We ran WC on tetragonal NiAgBi4 in P4/mmm (remark: doubtful: it includes the strain energy of another functional's geometry) and found that its formation energy per atom is 0.10 eV atom⁻¹.
When trigonal VMo3Se6Te2 in P3m1 is calculated with rev-vdW-DF2, the formation energy per atom is -0.57 eV atom⁻¹.
When tetragonal Sr4SnS5 in I4/m is calculated with DFT-LDA (remark: doubtful: it includes the strain energy of another functional's geometry), the formation energy per atom is -2.08 eV atom⁻¹.
We ran HSE06 hybrid DFT on tetragonal Hf5Mn4Cu in P4/mmm (remark: doubtful: the run may have ended in a false, metastable or unconverged electronic or spin state) and found that its formation energy per atom is 0.21 eV atom⁻¹.
We ran DFT (PBEsol) on trigonal AgGaS2 in P3m1 and found that its formation energy per atom is -0.42 eV atom⁻¹. Measurements on AgGaS2 (I-42d) find a formation enthalpy of -302.8 kJ/mol, or -0.7846 eV/atom (298 K, EMF).
When tetragonal CoNi3 in I4/mmm is calculated with DFT (PBEsol), the formation energy per atom is 0.00 eV atom⁻¹.
When monoclinic CaP4 in P21/c is calculated with DFT-LDA (remark: doubtful: it includes the strain energy of another functional's geometry), the formation energy per atom is -0.49 eV atom⁻¹.
We ran PET-OMat-S (machine-learned potential) on trigonal Hf2Ni4ZnGa in P-3m1 and found that its formation energy per atom is -0.52 eV atom⁻¹.
When monoclinic Ba3Ag2Bi4 in C2/m is calculated with SCAN+rVV10, the formation energy per atom is -0.72 eV atom⁻¹.
When orthorhombic CoGeO3 in Cmcm is calculated with DFT (PBEsol) (remark: not the ground state), the formation energy per atom is -1.17 eV atom⁻¹.
We ran BEEF-vdW on orthorhombic Pt5Ru in Cmmm and found that its formation energy per atom is 0.03 eV atom⁻¹.
We ran SOGGA11 on FrRb2NbTe4 in I-42m and found that its formation energy per atom is -0.82 eV atom⁻¹.